Computed values

crystal; space group; case; functional; result
WNi2Ga; P4/mmm; -; GGA-PBEsol; calculated band gap 0.00 eV
XeF4; I4/m; at 2 GPa; DD-r2SCANH; calculated band gap 7.32 eV
monoclinic NbPtAg3Pd; C2/m, monoclinic; -; SevenNet-0 (machine-learned potential); volume 16.8 Å³ per atom
cubic perovskite TlNiF3; Pm-3m, cubic; (110) plane strained biaxially by -2%; r²SCAN; "energy relative to the unstrained cell 5.408 meV/atom; mean in-plane stress, positive in tension -3.283 GPa"
orthorhombic TiCo6Si5; Cmmm, orthorhombic; at 3 GPa; GGA-PBEsol; "lattice constant a 3.987 Å; lattice constant b 12.05 Å; lattice constant c 5.287 Å; density 7.084 g/cm³; mean distance to the nearest neighbour 2.353 Å; shortest distance from Ti to its first shell of neighbours 2.426 Å"
cubic CaLa2O4; Fd-3m, cubic; -; BEEF-vdW; volume 19.1 Å³ per atom
hexagonal vanadium diselenide (VSe2); P63mc, hexagonal; cell parameters taken from TaSe2; rev-vdW-DF2; net magnetic moment 0.30 μB per atom
monoclinic BaSrTl4O4; P2/m, monoclinic; -; DFT-LDA; mean electron effective mass 0.26 electron masses
FeTi2Si2; Immm; -; HSE; volume 13.5 Å³ per atom
tetragonal Ag12Zn3Sn; P4/mmm, tetragonal; -; PET-OMAD-S (machine-learned potential); formation energy -0.04 eV per atom
monoclinic C7H5P; Pc, monoclinic; ε = +1% along [010], all other strain components zero; r2SCAN+D3(BJ); calculated band gap 2.95 eV
Mg2Hg3ZnS6; P3m1; at 2 GPa; GGA-PBEsol; mean electron effective mass 0.10 electron masses